Calculated properties

r2SCAN gives NOTi3 [R3m, No. 160] a magnetic moment per atom of 0.00 μB/atom.
r2SCAN predicts that PtRu2Ta3 [Pmma, No. 51] has a magnetic moment per atom of 0.00 μB/atom.
r2SCAN predicts that HP-rubidium triborate has a magnetic moment per atom of 0.00 μB/atom.
rev-vdW-DF2 gives Hg2CdI6 [C222] a magnetic moment per atom of 0.00 μB/atom.
r2SCAN gives antifluorite potassium oxide [Fm-3m, No. 225] a magnetic moment per atom of 0.00 μB/atom.
PBEsol predicts that CsCl-type MgRh [Pm-3m, No. 221] has a magnetic moment per atom of 0.00 μB/atom.
r2SCAN gives B4NbY [P6/mmm, No. 191] a magnetic moment per atom of 0.00 μB/atom.
r2SCAN gives B4BeRe [P-6m2, No. 187] a magnetic moment per atom of 0.00 μB/atom.
r2SCAN predicts that AuBaPPd2 [P4/nmm, No. 129] has a magnetic moment per atom of 0.00 μB/atom.
HSE06 gives GaHSiSr [P3m1, No. 156] a magnetic moment per atom of 0.00 μB/atom.
PBEsol predicts that AlLa2Si [Amm2, No. 38] has a magnetic moment per atom of 0.00 μB/atom.
r2SCAN predicts that CaLiPb [P-6m2, No. 187] has a magnetic moment per atom of 0.00 μB/atom.
PBEsol gives CuPdZn2 [Fm-3m, No. 225] a magnetic moment per atom of 0.00 μB/atom.
rev-vdW-DF2 gives NbSiAs [P4/nmm] a magnetic moment per atom of 0.00 μB/atom.
r2SCAN gives Br2F2NaSb [Cmm2, No. 35] a magnetic moment per atom of 0.00 μB/atom.
PBEsol gives calcium thioaluminate [I-4, No. 82] a magnetic moment per atom of 0.00 μB/atom.